1. freestanding (101)-oriented Hf0.5Zr0.5O2 thin film 8 cation layers thick, cut from the ferroelectric orthorhombic Pca2_1 phase, 3 HF adsorbed for every 37 Å² of each face, alternately stacked Hf and Zr planes, polar direction parallel to c: r²SCAN+rVV10 (remark: not checked against measurements; it may have no barrier to the lower form; only metastable) mean Bader charge of the cations in cation layer 7 from the face the polarization points toward 2.69 e, mean Bader charge of the cations in cation layer 8 from the face the polarization points toward 2.73 e